r²SCAN run on monoclinic HfZrO4 (HZO) (space group P2_1, monoclinic), arsenic substitutional on oxygen (As_O), ordered alloy, 2a site coordinated by 2 Zr, 1 Hf and 1 O at an average distance of 2.21 Å finished: d_min(As–O), q = +7 = 1.82 Å, As dopant offset from the lattice site at q = +7 = 1.75 Å, d_min(As–O), q = +5 = 1.81 Å, As dopant offset from the lattice site at q = +5 = 1.57 Å, d_min(As–O), q = +3 = 1.82 Å, As dopant offset from the lattice site at q = +3 = 0.99 Å
r²SCAN run on ZnO (zinc oxide), arsenic substitutional on zinc (As_Zn) finished: d_min(As–O), q = +3 = 1.72 Å, As dopant offset from the lattice site at q = +3 = 0.01 Å, d_min(As–O), q = +1 = 1.85 Å, As dopant offset from the lattice site at q = +1 = 0.13 Å
r²SCAN run on MgO (space group Fm-3m), interstitial As (remark: the guest may have taken a host atom's site; this charge state isn't settled) finished: d_min(As–O), q = +5 = 1.77 Å, d_min(As–Mg), q = -3 = 2.30 Å
r²SCAN run on ZrSiO4 (space group I41/amd), As on Si's site finished: d_min(As–O), q = -1 = 1.83 Å, As dopant offset from the lattice site at q = -1 = 0.42 Å